Computed values

At the DFT (r2SCAN) level, Pd2ZrIn in Fm-3m shows a density of 9.76 g/cm³, an energy above competing phases of -37 meV/atom, a cohesive energy of 4.82 eV/atom and a states at Fermi level of 0.65 per eV per atom.

According to DFT (r2SCAN), Ba2CO2F4 in C2/m has a density of 3.80 g/cm³, an energy above competing phases of 59 meV/atom and a cohesive energy of 5.51 eV/atom.

According to r2SCAN+U+rVV10, Br4FeMn in R-3m has a net magnetic moment of 0.17 μB/atom.

At the DFT (PBE) level, Ta4B3C in Cmcm shows a formation energy of -0.73 eV/atom.

According to DFT (r2SCAN), arsenopyrite-type AsFeTe has a density of 7.98 g/cm³, an energy above competing phases of -4 meV/atom and a cohesive energy of 3.38 eV/atom. Experiment gives it a density of 7.98 g/cm³ (arsenopyrite type, 298 K, X-ray density).

According to DFT (r2SCAN), AsK4O12Sb3 in R-3m has a density of 4.75 g/cm³, an energy above competing phases of 93 meV/atom and a cohesive energy of 4.08 eV/atom.

According to G₀W₀@HSE06, K3VO4 (tripotassium vanadate) in I-42m has a least direct gap by G0W0 from HSE06 of 6.96 eV and an excess of the least direct gap over the band gap by G0W0 from HSE06 of 0.23 eV.

At the hybrid DFT (HSE06) level, HMgNa3O8P2 in P-1 shows a calculated least direct gap of 6.94 eV.

According to DFT (r2SCAN), PbSe in Cmcm has an electronic permittivity by r2SCAN of 15.17. In experiments on PbSe (Fm-3m), the electronic permittivity is 25.2 (298 K).

According to DFT (r2SCAN), L12 InZr3 has a density of 7.25 g/cm³, an energy above competing phases of -43 meV/atom, a cohesive energy of 5.17 eV/atom and a states at Fermi level of 0.70 per eV per atom.

At the the learned potential PET-MAD level, N3RbZr2 in I4/mmm shows a height above the crystal of the lowest other structure found, as a learned potential alone relaxes both of -12 meV per atom.

At the r2SCAN+rVV10 level, C2TaW in R-3m shows a formation energy of -0.23 eV/atom.